Simulation summary

According to PBEsol+D3, a two-dimensional structure of GaAl3In4S6Se2 (remark: doubtful) has an E_vac − E_CBM of 4.2 eV.